Q: What does a collision-limit estimate on CCSD(T)//PBE0-D3(BJ) give for the gas-phase reaction ZrCl3(NEtMe) → ZrCl2(NEtMe) + Cl (remark: not checked against measurements)?
A: The upper bound on log10(k∞/s⁻¹) at 200 °C is -36.5, the upper bound on log10(k∞/s⁻¹) at 300 °C is -27.2 and the upper bound on log10(k∞/s⁻¹) at 400 °C is -20.7.

Task: estimate the a collision-limit estimate on ωB97M(2)//PBE0-D3(BJ) result for the gas-phase reaction Si(OH)(OMe)3 → Si(OH)(OMe)2 + OMe (remark: not checked against measurements).
Answer: upper bound on log10(k∞/s⁻¹) at 200 °C -37.8, upper bound on log10(k∞/s⁻¹) at 300 °C -27.8 and upper bound on log10(k∞/s⁻¹) at 400 °C -20.7

Task: estimate the a collision-limit estimate on r²SCAN-D4//PBE0-D3(BJ) result for the gas-phase reaction Ge(NH2)2(NMe2)2 → Ge(NH2)(NMe2)2 + NH2 (remark: not checked against measurements).
Answer: upper bound on log10(k∞/s⁻¹) at 200 °C -16.7, upper bound on log10(k∞/s⁻¹) at 300 °C -10.4 and upper bound on log10(k∞/s⁻¹) at 400 °C -6.1

Task: estimate the a collision-limit estimate on CCSD(T)//PBE0-D3(BJ) result for the gas-phase reaction Ni(C2Me2)(CO)3 → Ni(CO)3 + butyne (C2Me2: 2-butyne, butyne: 2-butyne) (remark: not checked against measurements).
Answer: upper bound on log10(k∞/s⁻¹) at 200 °C 9.2, upper bound on log10(k∞/s⁻¹) at 300 °C 10.7 and upper bound on log10(k∞/s⁻¹) at 400 °C 11.7

Q: What does a collision-limit estimate on r²SCAN-D4//PBE0-D3(BJ) give for the gas-phase reaction Co(CO)2(NO)(PEt3) → Co(CO)2(NO) + PEt3 (remark: not checked against measurements; the functionals disagree widely; the program warned about an electronic state)?
A: The upper bound on log10(k∞/s⁻¹) at 200 °C is -4.5, the upper bound on log10(k∞/s⁻¹) at 300 °C is -0.2 and the upper bound on log10(k∞/s⁻¹) at 400 °C is 2.8.

Q: What does a collision-limit estimate on r²SCAN-D4//PBE0-D3(BJ) give for the gas-phase reaction ReO3I → ReO3 + I (remark: not checked against measurements)?
A: The upper bound on log10(k∞/s⁻¹) at 200 °C is -15.5, the upper bound on log10(k∞/s⁻¹) at 300 °C is -9.9 and the upper bound on log10(k∞/s⁻¹) at 400 °C is -6.0.

Q: What does a collision-limit estimate on ωB97M(2)//PBE0-D3(BJ) give for the gas-phase reaction [Ba(OEt)2]2 → 2 Ba(OEt)2 (remark: not checked against measurements)?
A: The upper bound on log10(k∞/s⁻¹) at 200 °C is -3.0, the upper bound on log10(k∞/s⁻¹) at 300 °C is 1.1 and the upper bound on log10(k∞/s⁻¹) at 400 °C is 4.0.

Task: estimate the a collision-limit estimate on ωB97M-V//PBE0-D3(BJ) result for the gas-phase reaction LaCp3(AsH3) → LaCp3 + AsH3 (remark: not checked against measurements; at the collision or kT/h limit).
Answer: upper bound on log10(k∞/s⁻¹) at 300 °C 13.1

Task: estimate the a collision-limit estimate on CCSD(T)//PBE0-D3(BJ) result for the gas-phase reaction [Sb(OH)3]2 → 2 Sb(OH)3 (remark: not checked against measurements).
Answer: upper bound on log10(k∞/s⁻¹) at 200 °C 12.9

Task: estimate the a collision-limit estimate on CCSD(T)//PBE0-D3(BJ) result for the gas-phase reaction SiEtF3 → SiEtF2 + F (remark: not checked against measurements).
Answer: upper bound on log10(k∞/s⁻¹) at 200 °C -58.2, upper bound on log10(k∞/s⁻¹) at 300 °C -45.0 and upper bound on log10(k∞/s⁻¹) at 400 °C -35.7

Q: What does a collision-limit estimate on PBE0-D3(BJ) give for the gas-phase reaction BCl2(OMe) → BCl2 + OMe (remark: not checked against measurements)?
A: The upper bound on log10(k∞/s⁻¹) at 200 °C is -40.9, the upper bound on log10(k∞/s⁻¹) at 300 °C is -30.5 and the upper bound on log10(k∞/s⁻¹) at 400 °C is -23.2.

Task: estimate the a collision-limit estimate on ωB97M(2)//PBE0-D3(BJ) result for the gas-phase reaction GeH3(hmds) → GeH3 + hmds (hmds: bis(trimethylsilyl)amido) (remark: not checked against measurements).
Answer: upper bound on log10(k∞/s⁻¹) at 200 °C -22.2, upper bound on log10(k∞/s⁻¹) at 300 °C -14.9 and upper bound on log10(k∞/s⁻¹) at 400 °C -9.8

Q: What does a collision-limit estimate on r²SCAN-D4//PBE0-D3(BJ) give for the gas-phase reaction Fe(PF3)4 → Fe(PF3)3 + PF3 (remark: not checked against measurements)?
A: The upper bound on log10(k∞/s⁻¹) at 200 °C is 0.9, the upper bound on log10(k∞/s⁻¹) at 300 °C is 4.1 and the upper bound on log10(k∞/s⁻¹) at 400 °C is 6.3.

Q: What does a collision-limit estimate on ωB97M-V//PBE0-D3(BJ) give for the gas-phase reaction Ru(chd)(CO)3 → Ru(chd)(CO)2 + CO (chd: 1,3-cyclohexadiene) (remark: not checked against measurements)?
A: The upper bound on log10(k∞/s⁻¹) at 200 °C is 1.0, the upper bound on log10(k∞/s⁻¹) at 300 °C is 4.0 and the upper bound on log10(k∞/s⁻¹) at 400 °C is 6.1.

Task: estimate the a collision-limit estimate on ωB97M(2)//PBE0-D3(BJ) result for the gas-phase reaction Mn2(CO)10 → 2 Mn(CO)5 (remark: not checked against measurements; far from the other functionals; the dimer is a loose pair).
Answer: upper bound on log10(k∞/s⁻¹) at 200 °C -4.3, upper bound on log10(k∞/s⁻¹) at 300 °C 0.1 and upper bound on log10(k∞/s⁻¹) at 400 °C 3.2

Task: estimate the a collision-limit estimate on ωB97M-V//PBE0-D3(BJ) result for the gas-phase reaction Hf(NMe2)3(Me-amd) → Hf(NMe2)3 + Me-amd (Me-amd: N,N'-dimethylacetamidinato) (remark: not checked against measurements).
Answer: upper bound on log10(k∞/s⁻¹) at 200 °C -32.7, upper bound on log10(k∞/s⁻¹) at 300 °C -23.5 and upper bound on log10(k∞/s⁻¹) at 400 °C -17.0